{"formula": "Al2O3", "sg": "R-3", "measured": "Al2O3 (α (sapphire), R-3c): band gap = 8.8 eV", "xc": "GW (G0W0 from PBE)", "calculated band gap [eV]": 8.32}